When the Mg_Hf–H_i pair in ZrHfO4 (Pc) (net magnetization 1 μB (q = +2), 0 μB (q = +1), metastable geometry for q = +1) is calculated with DFT-HSE06 (remark: such energies were too low in their lab check), the vertical PL energy, conduction band electron captured by the defect at q = +2 is 3.69 eV.